DFT results

[r2SCAN+rVV10 with HSE06 band edges] Hg2BeTe3 [Cmc21], Te vacancy, site 8b at 0.15 0.19 0.39: (2+/0) defect level above the top of the valence band = 0.10 eV, (2+/0) defect level below the bottom of the conduction band = 1.12 eV, (0/2-) defect level above the top of the valence band = 0.87 eV, (0/2-) defect level below the bottom of the conduction band = 0.35 eV
[r2SCAN+rVV10 with HSE06 band edges] AlHg2CuSe4 [No. 82], V(Se) defect (remark: further charges may be stable): (2+/0) defect level above the top of the valence band = 0.16 eV, (2+/0) defect level below the bottom of the conduction band = 0.71 eV
[HSE06 hybrid DFT] spinel Sc2ZnS4, S(i) defect: (2+/1+) defect level above the top of the valence band = 0.37 eV, (2+/1+) defect level below the bottom of the conduction band = 1.20 eV, (1+/0) defect level above the top of the valence band = 0.40 eV, (1+/0) defect level below the bottom of the conduction band = 1.17 eV
[r2SCAN with HSE06 band edges] Sc3YO6 [No. 206], Zr(Sc) defect (remark: further charges may be stable): (1+/1-) defect level above the top of the valence band = 4.98 eV, (1+/1-) defect level below the bottom of the conduction band = 0.43 eV